Computed values

* α-cristobalite SiO2(101) with 4.9 single silanols per nm², band of the O-H stretch of weakly hydrogen-bonded OH bonded to Si (one mode per cell) at the reacting site after the step O-H* + Hf(MeCp)2Me(OMe) → O-Hf(MeCp)2Me* + MeOH, 1.6 nm² cell: PBEsol (remark: not checked against measurements; the product may have lower forms; rough, from few k-points) infrared intensity (per cell, summed over both in-plane directions) 330 km/mol